MgTl₂C₂ (P-3m1); rSCAN; volume per atom 17 Å³/atom
Sr₂HfSnO₆ (P4/mmm); SevenNet-0 (machine-learned potential); volume per atom 14 Å³/atom
Co₃NiSi₈ (R-3m), (0001) biaxial strain, ε = +2%; MACE-MPA-0 (machine-learned potential); volume per atom 13 Å³/atom
K₂PdC₂ (P-3m1), (10-10) biaxial strain, ε = -2.25%; r²SCAN; volume per atom 23 Å³/atom